DFT results

formula  space group  method  result
FeNiSmCaO6  R3, #146  r2SCAN+U  atomic volume 10.8 Å³/atom
PdNb5  Cmmm, #65  DFT-r2SCAN  atomic volume 17.4 Å³/atom
BaCu4O5  C2/m  DFT-r2SCAN  magnetic moment 0.03 μ_B/atom
NbGaCoO6  P312, #149  r2SCAN+U  E_form -2.00 eV atom⁻¹
WRu4Sr8TeO24  P-1, #2  DFT-r2SCAN  twist rate of the spin spiral 189 ° per nm; modulation period of the spiral spin structure 19 Å
VCuRb2O4  C2/c, #15  DFT-r2SCAN  volumetric mass density 3.65 g/cm³; decomposition energy (negative if stable) 83 meV/atom; cohesive energy per atom 4.69 eV atom⁻¹
Co8Ge  I4/mmm, #139  DFT-r2SCAN  B0 191 GPa
Ru2Cr2O11  R32, #155  r2SCAN+U+rVV10  volumetric mass density 4.16 g/cm³; decomposition energy (negative if stable) 70 meV/atom